Calculated properties

* free-standing single layer of 1T-ZrS<sub>2</sub> with one adsorbed oxygen atom: hybrid DFT (HSE06) (remark: the same atoms are lower as another defect; such values missed their lab check) (+1/0) CTL above the VBM 0.22 eV, donor ionization energy (+1/0) 1.84 eV, defect level ε(+1/0) with respect to the vacuum level -6.89 eV, (0/−2) CTL above the VBM 2.08 eV, (0/−2) CTL below the CBM -0.02 eV, defect level ε(0/-2) with respect to the vacuum level -5.03 eV